Simulation summary

revTPSS predicts that TaMoWC3 [No. 174] (on the lattice of WMoCrC3) has a density of states N(E) averaged over approximately E_F ± 0.2 eV of 0.334 states/eV per atom.

r2SCAN+SOC gives SnGaMg4 [No. 123] a density of states N(E) averaged over approximately E_F ± 0.2 eV of 0.348 states/eV per atom.